Calculated properties

[r2SCAN+rVV10] Sn2BiNbO6 (space group R3, #146): cell volume per atom = 18 Å3/atom
[PBE+D3] perovskite KMgF3 (space group Pm-3m), neutral F vacancy, 40-atom cell (remark: doubtful: a missing or small moment may come from starting with too little spin, or none): net spin magnetisation per cell = 0.000 μB, maximum spin magnetic moment on a single atom = 0.000 μB
[r2SCAN] CaSi2, (11-20) film, about 8 Å thick, with Cd for the outermost Ca (remark: doubtful): density of states N(E) averaged over approximately EF ± 0.2 eV = 0.236 states/eV per atom
[r2SCAN] NiSbS (space group P213), (001) surface, 11.7 Å film: density of states N(E) averaged over approximately EF ± 0.2 eV = 0.386 states/eV per atom
[r2SCAN] alumotantite (AlTaO4), (010) slab, 5.6 Å film: calculated band gap = 5.1 eV
[PBE] cristobalite-type BPO4 (space group I-4, #82), neutral vacancy on the boron sublattice (V_B), 30-atom cell, from the pure elements: formation energy E_f = 11.2 eV
[r2SCAN] SnS2 (space group I41/amd, #141), substitutional phosphorus on the sulfur site (P_S), 1 in 16: net spin magnetisation per cell = 1 μB, maximum spin magnetic moment on a single atom = 0.318 μB
[RPBE] (010)-oriented Cd2ZnTe3 surface (space group Imm2, #44), 6.7 Å film: E_vac − E_VBM = 5.1 eV
[PBE+D3(BJ)] MnFeSeTe (space group Pmm2, #25), 2D sheet, 2 layers: net magnetic moment μ = 0.9 μ_B/atom
[PBEsol] BaPtSb (space group P-6m2), (11-20) surface, 9.1 Å film: workfunction = 3.5 eV
[PBEsol] AsSb3STe2Se3 (space group Cm, #8), substitutional silicon on the antimony site (Si_Sb) (next to 2 S, 2 Se and 1 Te), 1 in 9: substitution energy E_sub = 0.8 eV
[PBEsol] V2B3 (space group Cmcm, #63): density of states N(E) averaged over approximately EF ± 0.4 eV = 0.396 states/eV per atom
[PBEsol] (101)-oriented MoNi surface (space group P4/mmm, #123), 12.8 Å film: workfunction = 4.9 eV
[MEAM (force field)] fcc Co, neutral vacancy (V_Co), 27-atom cell, from the pure elements: formation energy E_f = 1.6 eV; vs lab value: Co (fcc, Fm-3m): vacancy formation energy 1.25 eV (polycrystal, 833 to 1333 K, inferred from quenched-in internal friction, attribution to single vacancies uncertain, quenching)
[r2SCAN+rVV10] NbSi3C4 (space group P3m1, #156), substitutional vanadium on the niobium site, 1 in 4 (remark: doubtful: it includes the strain energy of another functional's geometry): substitution energy E_sub = -1.0 eV
[LDA] (111)-oriented LuIn3 surface (space group Pm-3m, #221), 7.8 Å film (remark: doubtful): density of states N(E) averaged over approximately EF ± 0.2 eV = 0.573 states/eV per atom